DFT results

r2SCAN gives Sr substituting for Ba in BaYBSe4 (space group P21/m) (1 in 8) a substitution energy E_sub of 0.44 eV. HSE06 predicts that S substituting for Se in Zn3Se2Te (space group I-4m2) (1 in 10) (remark: doubtful: it includes the strain energy of another functional's geometry) has a substitution energy E_sub of -0.07 eV. PBEsol predicts that substitutional Ta on the Ti site (TaTi) in pseudobrookite-type magnesium dititanate (1 in 12) has a substitution energy E_sub of 1.04 eV. HSE06 gives Sn substituting for Sb (next to 4 Ga) in InGa4As2Sb3 (space group I-4m2) (1 in 15) a substitution energy E_sub of 1.21 eV. r2SCAN predicts that substitutional W on the Sc site (WSc) (site 2 of 3) in Sc3Se2 (space group Pnma) (1 in 24) has a substitution energy E_sub of 3.46 eV. PBEsol gives substitutional Ga on the Ni site (GaNi) (next to 4 Fe and 8 Ni) in Fe4Pt4Ni5 (space group P-1) (1 in 10) a substitution energy E_sub of -0.57 eV. HSE06 predicts that substitutional Li on the Ga site (LiGa) (5-fold site) in SrPtGa3 (space group C2/c) (1 in 18) has a substitution energy E_sub of 0.77 eV. r2SCAN gives substitutional Pd on the Pt site (PdPt) (next to 4 Pt and 8 Ti) in Ti5Pt3 (space group Cmmm) (1 in 12) a substitution energy E_sub of 0.86 eV. PET-OMAD-S+D3(BJ) (machine-learned potential) gives substitutional Sb on the Te site (SbTe) (site 4 of 4) in TiGeTe4 (space group Cmc21) (1 in 24) a substitution energy E_sub of 0.53 eV. r2SCAN predicts that substitutional As on the Ge site (AsGe) in Pd6Cu2Ge (space group C2/m) (1 in 4) has a substitution energy E_sub of 0.51 eV. SevenNet-0 (machine-learned potential) gives substitutional P on the Se site (PSe) in Be4SeTe3 (space group P-4m2) (1 in 8) a substitution energy E_sub of 1.11 eV. PBEsol+D3(BJ) gives substitutional S on the I site (SI) in CsH2I (space group Pmmn) (1 in 8) (remark: doubtful: it includes the strain energy of another functional's geometry) a substitution energy E_sub of 2.88 eV. HSE06 gives substitutional Ca on the Mg site (CaMg) in MgZn2S2Te (space group Imm2) (1 in 5) (remark: doubtful: it includes the strain energy of another functional's geometry) a substitution energy E_sub of -0.68 eV. r2SCAN-L gives substitutional Pd on the Au site (PdAu) in Y2Au (space group Pnma) (1 in 8) (remark: doubtful: it includes the strain energy of another functional's geometry) a substitution energy E_sub of 0.14 eV. optB86b-vdW predicts that substitutional Pt on the Fe site (PtFe) in MnFeIrAl (space group R3m) (1 in 8) (remark: doubtful: it includes the strain energy of another functional's geometry) has a substitution energy E_sub of -0.60 eV. LDA gives substitutional Co on the Ge site (CoGe) in yttrium oxyorthogermanate (Y2GeO5) (space group C2/c) (1 in 4) (remark: doubtful: it includes the strain energy of another functional's geometry) a substitution energy E_sub of 3.83 eV. MS-B86bl predicts that substitutional Al on the Si site (AlSi) in Zr5Si3 (space group P-31m) (1 in 18) (remark: doubtful: it includes the strain energy of another functional's geometry) has a substitution energy E_sub of 1.23 eV. HSE06 predicts that substitutional Cd on the Au site (CdAu) in AuZnGe (space group F-43m) (1 in 8) (remark: doubtful) has a substitution energy E_sub of 0.96 eV. r2SCAN predicts that Ag substituting for Au (site 4 of 4) in Ca3Au8Si3 (space group P-1) (1 in 16) (remark: doubtful: it includes the strain energy of another functional's geometry) has a substitution energy E_sub of 0.23 eV. HSE06 predicts that substitutional Mg on the Pt site (MgPt) in delafossite PtCoO2 (1 in 7) has a substitution energy E_sub of -2.52 eV. LDA predicts that substitutional S on the As site (SAs) (site 4 of 4) in Ga3Al2PAs4 (space group P1) (1 in 12) (remark: doubtful: it includes the strain energy of another functional's geometry) has a substitution energy E_sub of 0.21 eV. r2SCAN+rVV10 gives substitutional Ga on the Al site (GaAl) (next to 6 Al and 6 Cu) in NiCu2Al2 (space group R3m) (1 in 14) a substitution energy E_sub of 0.17 eV. PBEsol predicts that Ag substituting for Cu in Pd5AuCu2 (space group I4/mmm) (1 in 8) has a substitution energy E_sub of 0.19 eV. PET-OMat-S+D3(BJ) (machine-learned potential) gives substitutional Si on the As site (SiAs) in indium arsenide (InAs) (1 in 16) a substitution energy E_sub of 1.29 eV. HSE06 predicts that Cu substituting for Pd (next to 4 Mn and 8 Pt) in MnPt4Pd3 (space group C2/m) (1 in 12) (remark: doubtful: it includes the strain energy of another functional's geometry) has a substitution energy E_sub of 0.33 eV. r2SCAN predicts that Au substituting for Pd in V7Pd (space group I4/mmm) (1 in 4) has a substitution energy E_sub of 0.35 eV. r2SCAN+D3(BJ) predicts that substitutional C on the As site (CAs) in Al3BP3As (space group Pmm2) (1 in 4) has a substitution energy E_sub of 1.34 eV. BLYP predicts that Ag substituting for Ca in RbCaH3 (space group Pm-3m) (1 in 8) has a substitution energy E_sub of 4.19 eV. PBEsol predicts that Ga substituting for Sb (next to 4 Ca and 8 Sb) in CaSb2 (space group Fddd) (1 in 16) has a substitution energy E_sub of 0.41 eV. r2SCAN predicts that substitutional In on the Sb site (In_Sb) in TiV5Sb2 (space group P-4m2) (1 in 8) has a substitution energy E_sub of 1.55 eV. PBEsol predicts that substitutional Zn on the Pd site (ZnPd) (next to 12 Cu) in Pd3Cu7 (space group P-1) (1 in 9) has a substitution energy E_sub of -0.07 eV. MACE-MPA-0+D3(BJ) (machine-learned potential) predicts that substitutional Nb on the Zr site (NbZr) in half-Heusler ZrPdGe (1 in 8) has a substitution energy E_sub of 1.51 eV.